Calculations on the reaction O-Sn(NMe2)3* + H → O-Sn(NMe2)2* + HNMe2 (ligand's removal by a hydrogen atom; following O-H* + Sn(NMe2)4 → O-Sn(NMe2)3* + HNMe2; the grafted Sn is bonded to one O of the surface) on OH-terminated α-cristobalite SiO₂(101), 4.9 single SiOH/nm² (surface supercell of 1.63 nm²) with transition-state theory on RPBE//r2SCAN+rVV10 (remark: not checked against measurements; a barrierless path may exist; a lower path may exist; the surface has already gained unpaired spins) yield a base-10 logarithm of the rate constant (s⁻¹) at 100 °C, with the adsorbed state as the initial state of 4.8, a base-10 logarithm of the rate constant (s⁻¹) at 200 °C, with the adsorbed state as the initial state of 6.6, a base-10 logarithm of the rate constant (s⁻¹) at 300 °C, with the adsorbed state as the initial state of 7.8 and a base-10 logarithm of the rate constant (s⁻¹) at 400 °C, with the adsorbed state as the initial state of 8.6.

With r2SCAN with HSE06 band edges, we obtain for an interstitial carbon atom in aluminum nitride (optimal growth conditions for doping, C at 0 eV on a chemical-potential scale where the pure element is 0) (remark: a lower state may be missing; an unsure finite-size correction; not checked against measurements) an energy of formation for net charge +4 with the electron chemical potential at the VBM of 0.53 eV and an energy of formation for net charge +3 with the electron chemical potential at the VBM of 1.99 eV.

Calculations on a C atom (bonded to H, 2 C and Ir, and to Ir of the surface) of intact adsorbed (1,3-cyclohexadiene)(methylcyclopentadienyl)iridium on Ir(111) with a quarter monolayer of O adsorbed at fcc hollows in a (2×2) pattern (surface concentration Γ = 0.98 nm⁻²) with RPBE ΔSCF on r2SCAN+rVV10 geometries (remark: not checked against measurements) yield a core-level C 1s binding-energy shift (relative to C bonded to H, 2 C and Ir in gaseous Ir(MeCp)(chd), 1.43, 1.44 and 2.19 Å from its heavy neighbours, after adding the adsorbate-free surface's work function) of 0.55 eV.

Calculations on AlHCl₂ on Al-terminated RuAl(100) with detailed balance with unit sticking on r2SCAN+rVV10//rev-vdW-DF2 (remark: the same calculation in rev-vdW-DF2 missed its lab check on binding energies) yield a log10(k_des/s⁻¹) at 200 °C of -10.8, a log10(k_des/s⁻¹) at 300 °C of -5.9 and a log10(k_des/s⁻¹) at 400 °C of -2.5.